Simulation summary

PBEsol run on Cr4NiGaS8 (F-43m), neutral Ni-on-Cr antisite, 28-atom cell finished: density of electronic states g(E) within roughly 0.4 eV on either side of the Fermi level = 0.494 states/eV per atom, DOS spin polarization near EF = 40.34 %, net μ_spin per cell = 18.69 Bohr magnetons, largest on-site spin moment = 2.601 Bohr magnetons
HSE06 run on InAg2 (I41/amd, No. 141) (remark: doubtful: it includes the strain energy of another functional's geometry) finished: E_form = -0.05 eV per atom
WC run on GaCoFeTa (F-43m, No. 216) finished: density of electronic states g(E) within roughly 0.4 eV on either side of the Fermi level = 0.583 states/eV per atom, DOS spin polarization near EF = 54.77 %, largest on-site spin moment = 0.569 Bohr magnetons, MAE (positive for easy axis) = 0.000 meV/atom, magnetocrystalline anisotropy constant K (K > 0 for an easy axis) = 0.000 MJ/m³, orbital moment of the most magnetic element = 0.009 Bohr magnetons
r2SCAN run on Au7Bi (Fm-3m), neutral H interstitial, 32-atom cell finished: density of electronic states g(E) within roughly 0.4 eV on either side of the Fermi level = 0.297 states/eV per atom
HSE06 run on In3Ga6As8Te (Cm), close pair finished: theoretical maximum gap around the Fermi energy = 0.479 eV, theoretical gap between the highest occupied and lowest unoccupied levels = 0.000 eV
HSE06 run on CaLiSb(001) surface (Pnma, No. 62), 4.1 Å thick film finished: ionization energy = 3.61 eV
BEEF-vdW run on AlIn5(100) surface (Cmmm, No. 65), 10.1 Å thick film (remark: doubtful: it includes the strain energy of another functional's geometry) finished: E_surf = 0.31 J/m²
rMS-RPBEl run on ZrSi2 (Cmcm), Fe substituting for Si (next to 2 Si and 6 Zr), 1 in 36 (remark: doubtful: it includes the strain energy of another functional's geometry) finished: ΔE_sub = 0.79 eV
HISS run on Zn4AgBa5 (P4/mmm, No. 123) finished: density of electronic states g(E) within roughly 0.2 eV on either side of the Fermi level = 0.752 states/eV per atom
r2SCAN run on PdZr6Se2(10-10) surface (P-62m, No. 189), 19.3 Å thick film finished: average nearest-neighbor distance ⟨dNN⟩ = 2.770 Å, height difference between the highest and lowest nuclei in the film = 17.84 Å, smallest interatomic separation = 2.621 Å
PET-OMat-S (machine-learned potential) run on Al2AuZr2 (C2/m, No. 12) finished: Hill-averaged shear modulus GH = 51.08 GPa, Young's modulus (Voigt–Reuss–Hill average) = 133.2 GPa, ν (Hill average) = 0.303
rev-vdW-DF2 run on Sb2SeTe2 (C2/m, No. 12) finished: mean interlayer d-spacing = 9.998 Å
HSE06 run on ZrY3As4 (Cmmm, No. 65), Sb at the As position (next to 4 Y and 2 Zr), 1 of 16 replaced finished: ΔE_sub = 1.12 eV
HSE06 run on NbCaO4(110) surface (P-1, No. 2), 11.2 Å thick film finished: EA = 2.45 eV
r2SCAN run on Ni3N (P6322, No. 182) finished: density of electronic states g(E) within roughly 0.2 eV on either side of the Fermi level = 0.569 states/eV per atom
PBEsol run on MgZn2HgSTe3 (Amm2) finished: Hill-averaged shear modulus GH = 17.14 GPa, Young's modulus (Voigt–Reuss–Hill average) = 45.88 GPa, highest Γ-point phonon frequency of the simulation cell = 302.7 1/cm, E_mix (ref. MgZn3STe3 and MgHg3STe3, both Amm2) = -11.84 meV/atom, ν (Hill average) = 0.338, polycrystalline P-wave velocity = 3.531 km/s
PBEsol run on RbKH2I4 (I422) finished: polycrystalline P-wave velocity = 2.156 km/s, shear sound speed (polycrystalline) = 1.184 km/s, θD from elastic constants = 120.0 K
r2SCAN run on Al2Ga4PAs5 (R3, No. 146) finished: electron effective mass m* = 0.11 m_e
PBEsol run on Ag2HgSnS3Te (Cm), (010) surface, 8.2 Å film finished: EA = 4.51 eV
HSEsol run on Al2GaP3 (P31m, No. 157) finished: theoretical lowest direct bandgap = 2.659 eV
PBEsol run on AlCe3C (R-3m, No. 166), Pb at the Al position, 1 of 7 replaced finished: density of electronic states g(E) within roughly 0.4 eV on either side of the Fermi level = 2.810 states/eV per atom, DOS spin polarization near EF = 27.62 %, net μ_spin per cell = 9.364 Bohr magnetons, largest on-site spin moment = 0.349 Bohr magnetons
PBEsol run on SnInMg6 (P4/mmm, No. 123), Tl at the In position, 1 of 8 replaced finished: ΔE_sub = 0.13 eV
optB88-vdW run on InAlPt3Pd3 (C2/m, No. 12) finished: E_form = -0.48 eV per atom
r2SCAN run on NbHfLaN3(100) surface (P21/m, No. 11), 5.6 Å thick film finished: work function φ = 2.64 eV
PET-OMat-S (machine-learned potential) run on Ni3Fe4Cu (Cmmm) finished: shear sound speed (polycrystalline) = 3.047 km/s, θD from elastic constants = 451.0 K
HSE06+D3(BJ) run on ordered In0.625Ga0.375Se0.625S0.375 (P3m1, No. 156) finished: theoretical maximum gap around the Fermi energy = 1.365 eV, theoretical gap between the highest occupied and lowest unoccupied levels = 1.365 eV
PBEsol run on CuNi2(010) surface (C2/c, No. 15), 8.6 Å thick film finished: net magnetic moment μ = 0.33 Bohr magnetons per atom
vdW-DF3-opt2 run on ordered Cd0.2Hg0.8Se0.6Te0.4 (Imm2, No. 44) (remark: doubtful: it includes the strain energy of another functional's geometry) finished: E_form = -0.17 eV per atom
PET-OMat-S (machine-learned potential) run on Sn6Rh4La (I-42m, No. 121) finished: Hill-averaged shear modulus GH = 47.27 GPa, Young's modulus (Voigt–Reuss–Hill average) = 123.3 GPa, C11 = 187.2 GPa, C12 = 55.49 GPa, C13 = 62.98 GPa, C33 = 207.8 GPa
HSE06 run on RbFr2Sb (P63/mmc, No. 194), P at the Sb position, 1 of 8 replaced finished: theoretical maximum gap around the Fermi energy = 0.254 eV, theoretical gap between the highest occupied and lowest unoccupied levels = 0.254 eV
MACE-MPA-0 (machine-learned potential) run on TiTe4 (P4/mcc, No. 124) finished: E_form = -0.49 eV per atom
HSE06 run on InMn4Nb (F-43m, No. 216), neutral vacancy on the Nb sublattice, 24-atom host supercell, chemical potentials taken from the elemental phases (remark: doubtful: it includes the strain energy of another functional's geometry) finished: defect formation enthalpy ΔHf = 2.58 eV